Simulation summary

PET-OMAD-S (machine-learned potential) run on Cu1 W1 [P4/nmm, No. 129] finished: shear modulus (VRH average) = 72.50 GPa, Hill-averaged Young's modulus = 195.5 GPa, c11 = 285.6 GPa, c12 = 223.0 GPa, c13 = 143.4 GPa, c33 = 343.4 GPa
PBEsol run on B1 In1 P1 Sb1 [R3m, No. 160], +3% equibiaxial strain in (0001) finished: ε_zz (z normal to the (0001) plane) = -1.142 %
r2SCAN run on Al1 Ru1 Ti2 [P4/mmm, No. 123] finished: lowest optical phonon frequency at Γ (imaginary shown as negative) = 171.5 cm^-1, 300 K lattice-scattering resistivity in the basal plane = 43.04 micro-ohm cm, phonon resistivity ρ_ph parallel to c at T = 300 K = 76.76 micro-ohm cm, total EPC strength λ = 0.513, mean free path l_e of conduction electrons at 300 K = 2.806 nm
HSE06@PBE run on cristobalite-type boron phosphate finished: calculated min. direct gap = 9.576 eV